Within r²SCAN, Ti4CN3 (Pm-3m, #221) (at 10 GPa) (remark: without LO-TO splitting) is found to have a maximum zone-center phonon frequency (no LO-TO splitting) of 647 cm^-1.